[DFT-PBEsol] polar orthorhombic (Pca21) ZrO2 with Ba on 6.25% of the cation sites and compensating vacancies on 3.12% of the O sites, (001) film, 0% epitaxial strain, one Zr30Ba2O62 SQS supercell (remark: not checked against measurements): mean strain-clamped static permittivity, electronic plus ionic = 27.4, static dielectric constant normal to the film at fixed strain = 30.3, ε_∞ (mean) = 5.43, static dielectric tensor component ε_11 at fixed strain, with 1 along the long axis a = 24.2, static relative permittivity ε_r along the b axis at constant strain = 27.7, ε_cc(0) at fixed strain, c being the polar axis = 30.3